Compound & Symmetry & Case & Method & Remark & Result & experiment \\
\hline
Al2Ga2AsSb3 & Pmm2 & - & TPSS & - & hole eff. mass (directional harmonic avg.) 0.108 m_0; enthalpy of mixing ΔH_mix from the Pmm2 end members Ga4AsSb3 and Al4AsSb3 4.486 meV/atom & - \\
MoO2Cl2 & Pmc21 & - & DFT-r2SCAN & doubtful: it includes the strain energy of another functional's geometry & formation energy per atom -1.64 eV atom⁻¹ & MoO2Cl2 (phase not stated): formation enthalpy -171.4 kcal/mol (298 K) \\
Ti2ZrAl5 & I4/mmm & - & EAM (force field) & without LO-TO splitting & ω_max(Γ) 275 cm^-1 & - \\
Cu4ZnGe2 & P4/mmm & - & PET-OMat-S (machine-learned potential) & - & Voigt–Reuss–Hill shear modulus 28.33 GPa; modulus of elasticity (Hill average) 77.60 GPa; elastic modulus C11 161.9 GPa; elastic modulus C12 46.99 GPa; elastic modulus C13 86.80 GPa; elastic modulus C33 126.2 GPa & - \\
CdMg2S2Se & Cmc21 & - & DFT-PBEsol & without LO-TO splitting & ω_max(Γ) 342 cm^-1 & - \\
BaSrBi2B2S8 & Cm & - & DFT-HSE06 & - & calculated electronic band gap 2.63 eV & - \\
MgCu2SnTe3Se & Cm & - & DFT-r2SCAN & - & unit cell dimension a 8.658 Å; b-axis length 8.665 Å; c-axis length 7.427 Å; density ρ 5.348 g/cm³; average nearest-neighbor distance ⟨d_NN⟩ 2.535 Å; interaxial angle β in the conventional cell 125.3 degrees & - \\
K2CdTe2 & Ibam & - & DFT-HSE06 & - & calculated lowest direct band-gap energy E_dir 2.667 eV & - \\
Mg5ZnTe6 & P-31m & +2% uniaxial deformation along [0001], cell otherwise fixed & SG4 & - & strain energy 2.957 meV/atom; uniaxial stress (tension positive) 1.818 GPa & - \\
HfSn2S5Se & Cm & - & r2SCAN+D3(BJ) & - & calculated lowest direct band-gap energy E_dir 1.175 eV & - \\
YZrSb2 & R-3m & - & DFT-HSE06 & - & formation energy per atom -1.05 eV atom⁻¹ & - \\
ZrTiGe2O8 & C222 & - & r2SCAN+D3(BJ)-ATM & - & formation energy per atom -2.59 eV atom⁻¹ & - \\
Cu3Sn & I4/mmm & - & r2SCAN+rVV10 & - & formation energy per atom 0.05 eV atom⁻¹ & Cu3Sn (ε): formation enthalpy -31 kJ/mol, or -0.081 eV/atom (298 K) \\
Ti2PtAuIn2 & P-6m2 & - & DFT-PBEsol & - & lowest zone-center optical phonon frequency (negative if imaginary) 61.57 cm^-1; e-ph resistivity at 300 K (I ∥ ab) 76.11 μΩ cm; ρ_ph(300 K) along c 15.69 μΩ cm; electron-phonon coupling parameter 0.499; electron MFP at 300 K 3.292 nm & - \\
CaPtSn & P4/nmm & - & DFT-HSE06 & without LO-TO splitting & ω_max(Γ) 197 cm^-1 & - \\
Ti3Si5 & P-62m & - & DFT (LDA) & - & V/N 13.8 Å³/atom & - \\
YPdP & P63/mmc & biaxial ε_∥ = +2%, (0001) plane & DFT-r2SCAN & - & strain energy 11.06 meV/atom; mean in-plane stress (negative in compression) 4.921 GPa & - \\
In3Ga2AlP6 & C222 & in the unit cell of In3Ga2AlAs6 & DFT-HSE06 & - & calculated electronic band gap 1.29 eV & - \\
Ba3SiSe3SO & Cm & - & r2SCAN+D3(BJ)-ATM & - & V/N 29.6 Å³/atom & - \\
NaMgBN2 & I-4m2 & -2.25% uniaxial deformation along [001] & DFT-r2SCAN & - & V/N 14.6 Å³/atom & - \\
Sr2CuAl & R3m & - & DFT-r2SCAN & - & ρ(300 K) 44.1 μΩ cm & - \\
Rb2LiIrBr6 & P-3m1 & biaxial ε_∥ = -1.2%, (11-20) plane & rev-vdW-DF2 & - & strain energy 0.999 meV/atom; mean in-plane stress (negative in compression) -0.414 GPa & - \\
YSc2Al6 & P6/mmm & - & r2SCAN+SOC & - & density of states within about 0.2 eV of the Fermi energy 0.371 states/eV per atom & - \\
LiGaC & F-43m & - & PET-OMat-S+D3(BJ) (machine-learned potential) & without LO-TO splitting & ω_max(Γ) 550 cm^-1 & - \\